Rb3PrPm2S6 in C2/m by r2SCAN+rVV10 shifted to the HSE06 gap -> refractive index at long wavelengths 2.16, electronic permittivity 4.66, refractive index at 589 nm 2.27, birefringence at long wavelengths 0.105, birefringence at 589 nm 0.133, Abbe number 14